Simulation summary

Compound & Space group & Case & Theory & Remark & Result \\
\hline
Al3InP4 & P-43m & [001] axis strained uniaxially by -1% & GFN1-xTB (tight binding) & - & volume per atom 22.6 A^3/atom \\
ReSSe & - & sheet, in the unit cell of WSSe & PBE & doubtful & vacuum work function 4.08 eV \\
LiSi2N3 & Cmc21 & strained +1.12% in shear between [100] and [001] & GLLB-SC & - & computed minimum direct band gap 8.572 eV \\
Bi2Te3 & - & sheet, biaxially strained in plane by +1% & PBE & - & electron affinity χ 4.64 eV \\
NaSn3 & Pm-3m & in the unit cell of NaPb3 & MACE-MPA-0 (machine-learned potential) & without LO-TO splitting & maximum zone-center phonon frequency (no LO-TO splitting) 131 cm^-1 \\
L12 TiPd3 & - & in the unit cell of TiZn3 & PBE & doubtful & density of states within about 0.2 eV of the Fermi energy 0.370 states/eV per atom; ⟨vF⟩ 2.373 10⁵ m/s \\
GaNbC2 & P63mc & - & PBEsol & doubtful: the gap is so narrow that the bands may be inverted & reciprocal of the direction-averaged inverse hole effective mass 0.705 m0 \\
GaTaC2 & P63mc & in the unit cell of GaVC2 & PET-OMat-S+D3(BJ) (machine-learned potential) & - & lowest zone-center optical phonon frequency (negative if imaginary) 37.42 cm^-1 \\
LaYAl2O6 & I-42m & - & PBEsol & - & mass density 6.021 g cm⁻³; average nearest-neighbour interatomic distance 1.993 Å; unit cell dimension a 5.257 Å; cell length c 7.538 Å; avg. NN distance at the Y site (12 neighbors) 2.646 Å \\
CuAu-type InGaAs2 & - & [110] axis strained uniaxially by +3% & PBE & - & volume per atom 26.9 A^3/atom \\
Cu2ScAlO4 & P-3m1 & - & PBE & - & K0 146 GPa \\
SnSi4C5 & P3m1 & - & B3LYP & - & computed bandgap energy 2.13 eV \\
InGa4AlAs6 & P3m1 & [0001] axis strained uniaxially by -0.5% & HSE06@PBE & - & computed minimum direct band gap 1.032 eV \\
Ni3Sb & P63/mmc & - & LDA & doubtful: it includes the strain energy of another functional's geometry & energy difference ΔE with respect to the Pmmn phase 15.02 meV atom⁻¹ \\
Hf3ZrO8 & P-4m2 & -3% (001) biaxial strain & PBE & doubtful & reciprocal of the direction-averaged inverse hole effective mass 1.192 m0 \\
SnSi7C8 & R3m & - & PBEsol & doubtful: it includes the strain energy of another functional's geometry & formation energy per atom 0.00 eV per atom \\
KLiMn3O6 & C2 & pressure: 12 GPa & AM05 & - & largest atomic spin magnetic moment 3.275 Bohr magnetons \\
TiIrO4 & Cmmm & [001] axis strained uniaxially by +1.5% & PBEsol & - & distance from iridium to the furthest atom in its first coordination sphere 1.984 Å; average lateral strain -0.510 % \\
CaTiO2S & P4/mmm & - & PBE & - & me* 0.46 m0 \\
Si3C & P21/m & - & r²SCAN & - & density of states within about 0.2 eV of the Fermi energy 0.132 states/eV per atom \\
ZrSnS2Se2 & - & sheet & PBE & doubtful & vacuum work function 6.07 eV \\
CrP & Fm-3m & - & PBEsol & doubtful & density of states within about 0.2 eV of the Fermi energy 0.746 states/eV per atom; ⟨vF⟩ 4.066 10⁵ m/s \\
PtSSe & - & sheet & HSE06@PBE & doubtful & electron affinity χ 4.64 eV \\
CuSrH3 & Pm-3m & - & PBEsol & - & polycrystalline Poisson's ratio ν (Hill average) 0.244; longitudinal acoustic velocity (polycrystalline average) 5.249 km/s; polycrystalline transverse sound velocity 3.056 km/s; θD from the mean sound velocity 465.1 K \\